## F-43m InAs containing 2.8×10²⁰ cm⁻³ of Ga_In defects (1.56% of In sites), dopants: neutral and periodic, lattice: undoped r2SCAN+rVV10, site symmetry: -43m
r²SCAN results
remark: not checked against measurements
average first-shell distance around gallium: 2.492 Å
magnitude of the Ga off-centring from the lattice site: 0.00 Å
mean nearest-neighbour distance at the substitution site in the pristine host: 2.634 Å